Simulation summary

| crystal | system | method | remark | thermodynamic charge-state transition energy (0/-1) from the valence band top of Si0.75Ge0.25 [eV] | trap level (0/-1) below E_C of Si0.75Ge0.25 [eV] | E_t − E_v (0/-1), a-SiO2 [eV] | CTL (0/-1) depth below the a-SiO2 CBM [eV] |
|---|---|---|---|---|---|---|---|
| near-interfacial germanium vacancy in a SiO2/Si0.75Ge0.25 heterostructure ((001) orientation, Si0.75Ge0.25 strained to match Si) | 0.5 Å into the Si0.75Ge0.25 from interface 1, at a site bonded to 1 Ge + 3 Si | HSE06 | one site in one model; one charge is only metastable; includes a wider rearrangement of the stack; this method missed its lab check | 1.60 | -0.69 | 5.35 | 2.12 |